1. diamond cubic Si in No. 227, substitutional Se dopant neighboring Cl in an interstitial position (Se_Si–Cl_i), charge +1, atom: Se with 6 Si at 2.40 to 2.98 Å and 1 Cl at 2.69 Å, part of the defect: r²SCAN ΔSCF (remark: such values missed their lab check, which had only other elements; one k-point can split like atoms by about 0.3 eV) initial-state part of the Se 3d shift (relative to Se on Si's site at charge 0) -0.06 eV
2. diamond-cubic Ge in Fd-3m, Se on Ge's site, at the measured lattice, charge +2, atom: Se with 4 Ge at 2.59 to 2.60 Å, part of the defect: r²SCAN ΔSCF (remark: such values missed their lab check, which had only other elements; one k-point can split like atoms by about 0.3 eV) initial-state part of the Se 3d shift (relative to Se on Ge's site at charge 0) 0.86 eV